DFT results

PBEsol predicts that V2CrW in Imm2 (remark: doubtful: it relaxed to a cell whose proportions differ from the given one's by over 8%) has an atomic volume of 13 Å³ per atom.
WC predicts that Pt3Rh(100) surface in No. 139 (3.9 Å thick film) (remark: doubtful) has a density of electronic states g(E) within roughly 0.2 eV on either side of the Fermi level of 1.530 states/eV per atom.
BEEF-vdW gives a neutral Ga vacancy (site 1 of 6) in Ga6P3As2Sb in Pm (24-atom cell) a maximum site-projected spin moment of 0.149 μ_B.
PBEsol predicts that CuSrGe in No. 198 has a density of electronic states g(E) within roughly 0.4 eV on either side of the Fermi level of 0.482 states/eV per atom.
PBEsol gives the (100) surface of Ag2SnSTe2 in Cmc21 (6.6 Å film) an E_vac − E_VBM of 5.3 eV.
HSE06 gives lead substituting for iron in L12 PtFe3 (1 out of 24) a density of electronic states g(E) within roughly 0.4 eV on either side of the Fermi level of 0.372 states/eV per atom, a spin polarisation of the electronic states near the Fermi level of -48.36 %, a net magnetic moment of the simulation cell (spin only) of 73.66 μ_B and a maximum site-projected spin moment of 3.451 μ_B.
HISS predicts that a neutral magnesium monovacancy in InMg2N in No. 166 (28 atoms per supercell) (remark: doubtful) has a density of electronic states g(E) within roughly 0.4 eV on either side of the Fermi level of 0.194 states/eV per atom.
HSE06 predicts that AgPd2Ca2(100) surface in No. 71 (8.9 Å thick film) has a density of electronic states g(E) within roughly 0.2 eV on either side of the Fermi level of 0.241 states/eV per atom.
LDA predicts that the (10-10) surface of Y3ZnGa3Ge2 in P-62m (18.3 Å film) has a density of electronic states g(E) within roughly 0.2 eV on either side of the Fermi level of 0.386 states/eV per atom.
PBEsol gives SnIrRuTi in No. 119 a density of electronic states g(E) within roughly 0.4 eV on either side of the Fermi level of 0.369 states/eV per atom.
r2SCAN gives Mo2W3(0001) surface in No. 166 (4.5 Å thick film) a γ_surf of 3.6 J/m^2.
r2SCAN gives Sn2Au2Pd in No. 15 a cell length a of 9.056 Å, a lattice parameter b of 6.732 Å and a length of lattice vector c of 6.990 Å.
PET-MAD-S 1.6 (machine-learned potential) gives Mo4W3Ta in No. 71 a lowest optical-branch frequency at the BZ center (negative for an imaginary mode) of 81.93 cm-1.
PBEsol gives a (110)-oriented film of Pt4Rh (slab thickness ca. 9 Å, Miller indices {210} in the underlying cubic lattice, Pd substitution at the outermost Pt positions) a mean NN distance of 2.678 Å, a thickness excluding van der Waals radii of 7.571 Å and a distance from a substituted site to the nearest host atom in the film of 2.649 Å.
r²SCAN+D3(BJ) predicts that phosphorus substituting for oxygen (site 2 of 3) in Al2BiLaO6 in No. 44 (16.7% P doping) (remark: doubtful) has a net magnetic moment of the simulation cell (spin only) of 0.036 μ_B and a maximum site-projected spin moment of 0.019 μ_B.
PBEsol predicts that Au3Pd2La3(110) surface in No. 63 (7.7 Å thick film) has a γ_surf of 1.2 J/m^2.